| Formula | Symmetry | Theory | Remark | Result | experiment |
|---|---|---|---|---|---|
| GaGeSe | R-3m | r2SCAN+rVV10 | - | bulk modulus 39 GPa | - |
| SrZr0.5Sn0.5O3/KTaO3 on SrZr0.5Sn0.5O3(001) | - | a dielectric-dependent hybrid + SOC | this method failed a lab check: barrier for electrons | electron barrier from the first layer into the second -2.45 eV | - |
| Im-3m Na(110) on Cc Cu2SiSe3(010) | - | r2SCAN+rVV10 | this method failed a lab check: work of separation | work of separation 1.25 J/m² | - |
| tetragonal CoPt(100) on half-Heusler TmNiSb(110) | - | r2SCAN+rVV10 with HSE06 band edges | this method failed a lab check: a barrier's change between two metals on one substrate; 4f levels left out | electron barrier 0.250 eV; hole barrier 0.133 eV | - |
| single-layer PtSe2 on a ZrN(100) electrode | - | r2SCAN+rVV10 | - | unrelaxed work of separation 1.62 J/m²; spacing 2.78 Å; work function of the contact 2.17 eV; change of vacuum level on adding the sheet 2.51 eV | - |
| NaBeSb | P6_3/mmc | r²SCAN | - | density 3.68 g/cm³; energy above competing phases 3 meV/atom; cohesive energy 2.78 eV/atom | density 3.71 g/cm³ (Ni2In type, directly measured density) |
| orthorhombic BaCl2(001)/tetragonal SnO2(100) stack, fit 2 | - | r2SCAN+rVV10 | - | work of separation 0.549 J/m²; shortest distance across 2.58 Å; interface dipole -1.44 eV | - |
| Pm-3m NbIr3(110) on F-43m BeTe(110) | - | r2SCAN+rVV10 with HSE06 band edges | this method failed a lab check: a barrier's change between two metals on one substrate | electron barrier 0.837 eV; hole barrier 1.55 eV | - |
| hexagonal CaP(10-10)/cubic SiGe(110) stack | - | r2SCAN+rVV10 | - | work of separation 1.86 J/m²; shortest distance across 2.37 Å; interface dipole -2.42 eV | - |
| orthorhombic ScSi(010)/α-Cr2O3(10-11) stack | - | r2SCAN+rVV10 | this method failed a lab check: work of separation | work of separation 2.24 J/m² | - |
| CaNi on top of amorphous ZrO2 | - | r2SCAN with HSE06 band edges | a learned potential made the glass; doubtful | hole barrier 4.41 eV | - |
| Fm-3m Al(100) on I-42d ZnSnSb2(100) | - | r2SCAN+rVV10 | - | shortest distance across 2.60 Å; interface dipole -0.0272 eV | - |
| P-6m2 NbN(10-11) on Fm-3m NiSi2(111) | - | r2SCAN+rVV10 | - | work of separation 3.00 J/m²; shortest distance across 2.52 Å; contact potential -0.899 eV | - |
| I-4 ZnAl2Te4(100) on P63/mmc InGaO3(11-20) | - | r2SCAN+rVV10 with HSE06 band edges | - | valence offset (film less substrate) 0.729 eV; conduction offset (film less substrate) -0.371 eV | - |
| orthorhombic LaInO3(110) on top of rhombohedral Sb2Te3(0001) | - | r2SCAN+rVV10 with HSE06 band edges | - | valence offset (film less substrate) -1.50 eV; conduction offset (film less substrate) 2.64 eV | - |
| fcc Ag(100)/cubic antiperovskite Ca3PN(100) stack, fit 2 | - | r2SCAN+rVV10 | this method failed a lab check: work of separation | work of separation 1.10 J/m² | - |
| α-NaFeO2-type SrHfN2 | - | r2SCAN+rVV10 | - | bulk modulus 172 GPa | - |
| Fm-3m ZrN(100) on Fm-3m Au(111), fit 3 | - | r2SCAN+rVV10 | - | work of separation 2.10 J/m²; shortest distance across 2.83 Å; contact potential -2.97 eV | - |
| cubic CdSe(100) on top of tetragonal BaTiO3(100) | - | r2SCAN+rVV10 with HSE06 band edges | - | valence offset (film less substrate) 2.23 eV; conduction offset (film less substrate) 0.340 eV | - |
| Fm-3m Cu(110) on P63mc CdSe(11-20) | - | r2SCAN+rVV10 | this method failed a lab check: work of separation | work of separation 1.36 J/m² | - |
| TiSi2(111) (Fddd)/monoclinic In6S7(001) stack | - | r2SCAN+rVV10 | this method failed a lab check: work of separation | work of separation 0.873 J/m² | - |
| film of W(110) on YF3(010) | - | r2SCAN+rVV10 | - | spacing 2.24 Å | - |
| Ca3AlAs3 | Pnma | r2SCAN+rVV10 | - | formation energy -1.27 eV/atom | - |
| ZnH4C4O4 (zinc succinate) | C2/c | DD-RSH-CAM with spin-orbit coupling | - | calculated band gap 9.59 eV | - |